[PET-MAD-S 1.6 (machine-learned potential)] Cd₆S₂SeTe₃ (P3m1, no. 156), neutral Te antisite on the S site (TeS) (site 2 of 2), 36-atom cell, from the pure elements: formation energy E_f = 0.32 eV
[r²SCAN+SOC] Hf3ZrC3N (Cm), neutral C vacancy (site 3 of 6), 48-atom cell, from the pure elements (remark: doubtful: it includes the strain energy of another functional's geometry): formation energy E_f = 2.09 eV
[DFT (r2SCAN)] A15 Nb₃Sb, neutral Sb vacancy (VSb), 32-atom cell, Sb-rich: formation energy E_f = 5.64 eV
[DFT (r2SCAN)] MgMn₆P₄ (P6̄m2, no. 187), neutral Mg antisite on the P site (MgP) (6-fold site), 33-atom cell, from the pure elements: formation energy E_f = 3.32 eV
[optB88-vdW] Hf3V8Mo (Cm), neutral Hf vacancy (next to 3 Hf, 1 Mo and 12 V), 36-atom cell, from the pure elements (remark: doubtful: it includes the strain energy of another functional's geometry): formation energy E_f = 4.16 eV
[DFT-PBEsol] ordered Sr₀.₅Ca₀.₅TiO₃ (I4̄2m, no. 121), neutral Ti vacancy (VTi), 40-atom cell, from the pure elements: formation energy E_f = 15.47 eV
[SOGGA11] Hf₂MoGa₅ (I4/mmm, no. 139), neutral Ga vacancy (VGa) (next to 6 Ga, 4 Hf and 2 Mo), 32-atom cell, from the pure elements (remark: doubtful: it includes the strain energy of another functional's geometry): formation energy E_f = 0.91 eV
[r²SCAN+D3(BJ)-ATM+SOC] Cs₂PSe₅ (P1̄, no. 2), neutral Se vacancy (VSe) (site 5 of 5), 32-atom cell, from the pure elements (remark: doubtful: it includes the strain energy of another functional's geometry): formation energy E_f = 0.47 eV
[hybrid DFT (HSE06)] K₃Au₃As₂ (R3̄m, no. 166), neutral Au antisite on the As site (AuAs), 32-atom cell, from the pure elements (remark: doubtful: it includes the strain energy of another functional's geometry): formation energy E_f = 1.90 eV
[rMS-RPBEl] Nb₃WMo₄ (P4/mmm, no. 123), neutral Nb vacancy (VNb) (site 1 of 2), 32-atom cell, from the pure elements (remark: doubtful: it includes the strain energy of another functional's geometry): formation energy E_f = 4.95 eV
[PET-OMat-S (machine-learned potential)] InGa₆P₅As₂ (R3m, no. 160), neutral Ga vacancy (VGa) (site 1 of 6), 42-atom cell, from the pure elements: formation energy E_f = 4.05 eV
[revTPSS] ordered HfS₀.₅Se₁.₅ (P3m1, no. 156), neutral Se vacancy (VSe) (site 2 of 3), 24-atom cell, from the pure elements (remark: doubtful: it includes the strain energy of another functional's geometry): formation energy E_f = 3.79 eV
[vdW-DF-cx] SrMg₉Pd₃ (P1̄, no. 2), neutral Pd vacancy (VPd) (next to 10 Mg), 26-atom cell, from the pure elements (remark: doubtful: it includes the strain energy of another functional's geometry): formation energy E_f = 2.32 eV
[DFT-PBEsol] RhZn2Ga (P63/mmc), neutral Zn-on-Ga antisite, 32-atom cell, from the pure elements: formation energy E_f = 0.48 eV
[BEEF-vdW] LaTi₂Ir₂ (I4/mmm, no. 139), neutral Ir antisite on the Ti site (IrTi), 25-atom cell, from the pure elements (remark: doubtful: it includes the strain energy of another functional's geometry): formation energy E_f = 0.65 eV
[WC] Ti2Al5 (I4/mmm), neutral Al interstitial, 35-atom cell, Ti-rich (remark: doubtful: it includes the strain energy of another functional's geometry): formation energy E_f = 3.15 eV
[DFT-PBEsol] Ti₃TaRu₂ (P4/mmm, no. 123), neutral Ru antisite on the Ti site (RuTi) (8-fold site), 24-atom cell, from the pure elements: formation energy E_f = 2.78 eV
[hybrid DFT (HSE06)] InGa₆P₃Sb₄ (Cm, no. 8), neutral native In interstitial (Inᵢ), 42-atom cell, from the pure elements (remark: doubtful: it includes the strain energy of another functional's geometry): formation energy E_f = 1.85 eV
[DFT-PBEsol] PtPdCu6 (P4/mmm), neutral Pd-on-Cu antisite (next to 8 Cu, 2 Pd and 2 Pt), 32-atom cell, from the pure elements: formation energy E_f = 0.18 eV
[MACE-MPA-0 (machine-learned potential)] CoPdNi₁₀ (Imm2, no. 44), neutral Co antisite on the Ni site (CoNi) (site 4 of 7), 36-atom cell, from the pure elements: formation energy E_f = -0.06 eV
[DFT (r2SCAN)] Sc4Pt2PdAg (R-3m), neutral Sc-on-Ag antisite, 32-atom cell, from the pure elements: formation energy E_f = 1.23 eV
[hybrid DFT (HSE06)] Sr₃GeO (Imma, no. 74), neutral native O interstitial (Oᵢ), 30-atom cell, from the pure elements (remark: doubtful: it includes the strain energy of another functional's geometry): formation energy E_f = -3.62 eV
[LAK] ordered Sc₀.₅Ga₀.₅N (R3̄m, no. 166), neutral Ga antisite on the Sc site (GaSc), 28-atom cell, from the pure elements (remark: doubtful: it includes the strain energy of another functional's geometry): formation energy E_f = 3.70 eV
[rVV10] W2Se3Te (P-6m2), neutral Te-on-Se antisite (site 1 of 3), 36-atom cell, from the pure elements: formation energy E_f = 0.76 eV